Calculated properties

Formula & Case & Method & Average interatomic distance in the bonds that stretch [angstrom] \\
\hline
hydroxylated (101) face of α-cristobalite SiO2 with 4.9 OH nm⁻² present as single silanols & band of the symmetric Si-C stretch of CH3 bonded to Si (mixed with the symmetric Si-O stretch of O bonded to two Si; one mode per cell) at the reacting site before the step O-SiMe3* + ZrCl4 → O-ZrCl3* + SiMe3Cl (earlier: SiMe3(NMe2) binds at O-H and loses NMe2 as HNMe2), cell area 1.6 nm² & PBEsol & 1.864 \\